Q: What does WC give for trigonal IrPt2Al2 [P-3m1]?
A: The density of states within about 0.2 eV of the Fermi energy is 0.243 states/eV per atom.

Q: What does r2SCAN give for rhombohedral La2PtS [R-3m]?
A: The density of states within about 0.2 eV of the Fermi energy is 0.694 states/eV per atom and the mean magnitude of the group velocity on the Fermi surface is 2.579 10⁵ m/s.